optB88-vdW predicts that CdAgPt<sub>2</sub>In<sub>2</sub> intermetallic [P-4m2] has a density of electronic states g(E) within roughly 0.2 eV on either side of the Fermi level of 0.455 states/eV per atom.
HSE12s gives ordered Hf<sub>0.75</sub>Ti<sub>0.25</sub>N [I4/mmm] a density of electronic states g(E) within roughly 0.2 eV on either side of the Fermi level of 0.289 states/eV per atom.
DFT (PBEsol) predicts that BaZnSi [P63/mmc] has a density of electronic states g(E) within roughly 0.2 eV on either side of the Fermi level of 0.341 states/eV per atom.
DFT-LDA predicts that 1T-TiTe<sub>2</sub> [P-3m1] (ε = +1.5% along [1-100], all other strain components zero) has a density of electronic states g(E) within roughly 0.2 eV on either side of the Fermi level of 0.521 states/eV per atom, an average Fermi velocity of 3.780 10⁵ m/s, an elastic strain energy of 1.670 meV per atom and a tension-positive uniaxial stress of 1.362 GPa.
hybrid DFT (HSE06) predicts that HfTaWMo intermetallic [Pmmm] (constrained to the TiTaWMo lattice) has a density of electronic states g(E) within roughly 0.2 eV on either side of the Fermi level of 0.931 states/eV per atom and an average Fermi velocity of 6.250 10⁵ m/s.
rVV10 predicts that Ti<sub>3</sub>Cu<sub>2</sub> intermetallic [I4/mmm] has a density of electronic states g(E) within roughly 0.2 eV on either side of the Fermi level of 1.128 states/eV per atom.
MS1 gives CaIrPtSi<sub>2</sub> (calcium iridium platinum silicide) [I-4m2] a density of electronic states g(E) within roughly 0.2 eV on either side of the Fermi level of 0.313 states/eV per atom.
OFR2 predicts that Hf<sub>2</sub>Rh<sub>6</sub>C (hafnium rhodium carbide) [Fm-3m] has a density of electronic states g(E) within roughly 0.2 eV on either side of the Fermi level of 0.672 states/eV per atom.
hybrid DFT (HSE06) predicts that Mn<sub>2</sub>Fe<sub>2</sub>PdPt intermetallic [P2/m] (remark: not the ground state) has a density of electronic states g(E) within roughly 0.2 eV on either side of the Fermi level of 0.384 states/eV per atom, a spin polarisation in the vicinity of the Fermi level of -31.66 % and a maximum spin magnetic moment on a single atom of 4.150 Bohr magnetons.
DFT-LDA gives Nb<sub>3</sub>Mo<sub>4</sub> intermetallic [R-3m] a density of electronic states g(E) within roughly 0.2 eV on either side of the Fermi level of 0.529 states/eV per atom.
WC gives AuIn [Pm-3m] a density of electronic states g(E) within roughly 0.2 eV on either side of the Fermi level of 0.419 states/eV per atom and an average Fermi velocity of 11.18 10⁵ m/s.
SCAN gives Nb<sub>2</sub>VMn intermetallic [Fm-3m] a density of electronic states g(E) within roughly 0.2 eV on either side of the Fermi level of 1.067 states/eV per atom and an average Fermi velocity of 4.278 10⁵ m/s.
BEEF-vdW predicts that ZrRu<sub>2</sub>Zn intermetallic [P4/mmm] has a density of electronic states g(E) within roughly 0.2 eV on either side of the Fermi level of 1.154 states/eV per atom, an average Fermi velocity of 2.948 10⁵ m/s, a G<sub>VRH</sub> of 68.18 GPa, an E<sub>Hill</sub> of 180.7 GPa, a C<sub>11</sub> of 259.0 GPa and a C<sub>12</sub> of 110.8 GPa.
TASK gives InAlO<sub>3</sub> (indium aluminum oxide) [Pm-3m] a density of electronic states g(E) within roughly 0.2 eV on either side of the Fermi level of 0.149 states/eV per atom.
DFT (r2SCAN) gives SrCuAsF [P4/nmm] a density of electronic states g(E) within roughly 0.2 eV on either side of the Fermi level of 0.356 states/eV per atom.
hybrid DFT (HSE06) gives La2NiZn [Amm2] (+3% biaxial strain in the (001) plane, other dimensions held) a density of electronic states g(E) within roughly 0.2 eV on either side of the Fermi level of 0.743 states/eV per atom, an average Fermi velocity of 2.567 10⁵ m/s, an elastic strain energy of 13.94 meV per atom and an average in-plane stress (σ<sub>xx</sub> + σ<sub>yy</sub>)/2 (tensile > 0) of 2.671 GPa.
DFT-LDA gives La<sub>3</sub>CoSn intermetallic [Pm-3m] (+0.8% biaxial strain parallel to (111)) a density of electronic states g(E) within roughly 0.2 eV on either side of the Fermi level of 0.766 states/eV per atom, an elastic strain energy of 1.215 meV per atom and an average in-plane stress (σ<sub>xx</sub> + σ<sub>yy</sub>)/2 (tensile > 0) of 0.874 GPa.
optB88-vdW predicts that HfTaGe (hafnium tantalum germanide) [Fmmm] has a density of electronic states g(E) within roughly 0.2 eV on either side of the Fermi level of 0.528 states/eV per atom.
hybrid DFT (HSE06) predicts that ordered Ba<sub>0.5</sub>Sr<sub>0.5</sub>PtAs [P-3m1] has a density of electronic states g(E) within roughly 0.2 eV on either side of the Fermi level of 0.611 states/eV per atom.
rMS-RPBEl gives VNi<sub>5</sub> intermetallic [F-43m] (constrained to the ZrNi<sub>5</sub> lattice) a density of electronic states g(E) within roughly 0.2 eV on either side of the Fermi level of 0.918 states/eV per atom.
HSE12+SOC predicts that HfAuCu intermetallic [P4/nmm] has a density of electronic states g(E) within roughly 0.2 eV on either side of the Fermi level of 0.218 states/eV per atom.
DFT (PBEsol) gives Ba<sub>3</sub>Mg<sub>2</sub> intermetallic [P-3m1] a density of electronic states g(E) within roughly 0.2 eV on either side of the Fermi level of 1.344 states/eV per atom, a direction-averaged Drude plasma frequency of 2.709 eV, an in-plane Drude plasma frequency of 2.779 eV, a ħω_p,c of 2.562 eV, a direction-averaged ρλ of 22.59 10⁻¹⁶ Ω m² and a ρλ figure of merit for basal-plane transport of 21.75 10⁻¹⁶ Ω m².
DFT (PBEsol) gives HgBe<sub>3</sub>S<sub>3</sub>Te [R3m] a density of electronic states g(E) within roughly 0.2 eV on either side of the Fermi level of 0.197 states/eV per atom.
hybrid DFT (HSE06) predicts that La<sub>2</sub>InSi (lanthanum indium silicide) [Fm-3m] has a density of electronic states g(E) within roughly 0.2 eV on either side of the Fermi level of 0.672 states/eV per atom and an average Fermi velocity of 4.847 10⁵ m/s.
DFT (PBEsol) predicts that CaScCu2Pb2 [P-3m1] has a density of electronic states g(E) within roughly 0.2 eV on either side of the Fermi level of 0.477 states/eV per atom.
vdW-DF3-opt2 gives Zr2AuAg [P4/mmm] a density of electronic states g(E) within roughly 0.2 eV on either side of the Fermi level of 1.063 states/eV per atom and an average Fermi velocity of 4.542 10⁵ m/s.
DFT-LDA predicts that Zr<sub>3</sub>Au<sub>2</sub>Ga intermetallic [P4/mmm] has a density of electronic states g(E) within roughly 0.2 eV on either side of the Fermi level of 0.765 states/eV per atom.
optB86b-vdW gives Ge<sub>3</sub>C [R3m] a density of electronic states g(E) within roughly 0.2 eV on either side of the Fermi level of 0.137 states/eV per atom.
DFT (PBEsol) gives Ni<sub>3</sub>Si (nickel silicide) [Pm-3m] (uniaxial strain ε = +2% along [110]) a density of electronic states g(E) within roughly 0.2 eV on either side of the Fermi level of 0.554 states/eV per atom, an average Fermi velocity of 1.521 10⁵ m/s, an elastic strain energy of 3.748 meV per atom and a tension-positive uniaxial stress of 5.653 GPa.
DFT (r2SCAN) predicts that ZrAlN<sub>2</sub> (zirconium aluminum nitride) [I4<sub>1</sub>/amd] (constrained to the NbAlN<sub>2</sub> lattice) has a density of electronic states g(E) within roughly 0.2 eV on either side of the Fermi level of 0.201 states/eV per atom.
DFT (r2SCAN) predicts that Zr<sub>2</sub>NiGe (zirconium nickel germanide) [P2<sub>1</sub>/m] has a density of electronic states g(E) within roughly 0.2 eV on either side of the Fermi level of 0.832 states/eV per atom.
DFT (PBEsol) predicts that V<sub>4</sub>SiC<sub>2</sub>P [P-6m2] has a density of electronic states g(E) within roughly 0.2 eV on either side of the Fermi level of 0.591 states/eV per atom, a G<sub>VRH</sub> of 131.6 GPa, an E<sub>Hill</sub> of 331.2 GPa, a C<sub>11</sub> of 350.8 GPa, a C<sub>12</sub> of 139.9 GPa and a C<sub>13</sub> of 181.4 GPa.